Calculated properties

- InCuSeS in Cc, #9, (010) surface, 11.9 Å film: PET-OMat-S (machine-learned potential) surface energy per unit area 0.35 J/m^2
- 3R-NbS<sub>2</sub>, isolated sheet, 2 layers: PBEsol work function φ 6.26 eV
- Li2RhGa in F-43m, (110) surface, 8.4 Å film: PBEsol work function φ 3.65 eV
- Pb4SnSe5 in C2/m, neutral Pb vacancy (site 2 of 2), 30-atom cell, from the pure elements: r²SCAN+SOC (remark: doubtful: it includes the strain energy of another functional's geometry) formation energy 1.53 eV